Computed values

In5NP2As2 (R3m)
functional: HSE06
E_f: -0.12 eV atom⁻¹

CsCuSe (Cmcm)
functional: MACE-MPA-0 (machine-learned potential)
lowest zone-centre optic mode frequency (negative when imaginary): 30.89 cm^-1

L12 NbCo3 (Pm-3m)
functional: PET-OMat-S (machine-learned potential)
mean atomic volume: 12.1 Å3/atom

SiCO2Cl (C2/m)
functional: r2SCAN
E_f: -1.04 eV atom⁻¹